With r²SCAN+rVV10, we obtain for a surface W atom (bonded to 10 W, and to C of the adsorbate; level with the adsorbate-free surface's top heavy atom; one of 2 alike) beside reacted InMe3 (split into CH3In (on W) and 2 × CH3 (on W)) on W(110) (clean surface) (adsorbate coverage of 0.88 per nm²) (remark: other products may be lower) a shortest bond length W-W of 2.68 Å, a longest bond length W-W of 3.17 Å and a bond length W-C (to the adsorbate) of 2.27 Å.